Simulation summary

- rhombohedral Pb4S2SeTe (R-3m): r²SCAN (remark: doubtful) electron band mass 0.16 m₀
- tetragonal Sr3Co2O4Cl2 (I4/mmm): MACE-MPA-0 (machine-learned potential) (remark: without LO-TO splitting) ω_max(Γ) 428 cm-1
- tetragonal V6MnCo (P4/mmm), Ni_Co, on 1 of 4 sublattice sites: r²SCAN substitution energy 0.17 eV
- rhombohedral CrAuF6 (R-3), Mn_Cr, on 1 of 4 sublattice sites: HSE (remark: doubtful) calculated max. energy gap near EF 0.667 eV
- Gd2S3-type Sc2O3 (Pnma), (100) surface, 5.6 Å film: mBEEF electron affinity χ 3.10 eV
- tetragonal CrMnAl2 (P4mm), (110) facet, 4.1-Å-thick slab: HSE (remark: doubtful: it includes the strain energy of another functional's geometry) surface energy γ 0.50 J/m²
- Ti2VFe (P4/mmm), (110) surface, 6.2 Å film: GGA-PBEsol (remark: doubtful) density of electronic states g(E) within roughly 0.2 eV on either side of the Fermi level 1.111 states/eV per atom, DOS spin polarization near EF 8.94 %, largest atomic spin magnetic moment 0.883 Bohr magnetons
- monoclinic Ti5ZnGa2 (C2/m), Au_Zn, on 1 of 4 sublattice sites: r²SCAN substitution energy -0.61 eV
- ScAlO3 (scandium aluminate), slab model of the (010) surface, film thickness ~8 Å, plane indexed on the ordered lattice, Y replacing the outermost Sc atoms: SOGGA ionization potential (IP) 4.76 eV
- monoclinic RbCuO2 (C2/c), (100) facet, 9.6-Å-thick slab: HSE calculated band gap 2.06 eV
- Y2Pd5Ag (I4/mmm): MS-PBEl density of electronic states g(E) within roughly 0.4 eV on either side of the Fermi level 0.194 states/eV per atom
- 1T-titanium disulfide, 2D sheet, 2 layers thick: r2SCAN+D3(BJ) ionization potential (IP) 6.05 eV
- tetragonal Rh2NiInB (P4/mmm), V_In[0], 30-atom simulation cell, with respect to the elemental phases: optB88-vdW (remark: doubtful: it includes the strain energy of another functional's geometry) E_f 3.51 eV
- PdAuSb2, (10-10) film, about 15 Å thick, with Bi for the outermost Sb: GGA-PBEsol mean nearest-neighbor separation 2.731 Å, z_max − z_min of the atomic positions 13.36 Å, substituent–host nearest-neighbor distance in the film 2.788 Å
- FePt2Au, slab model of the (11-20) surface, thickness t ≈ 8 Å: HSE calculated band gap 0.00 eV
- monoclinic MoO2Cl2 (molybdenum dichloride dioxide) (Cc), 2D sheet, 2 layers thick: r2SCAN+rVV10 electron band mass 0.96 m₀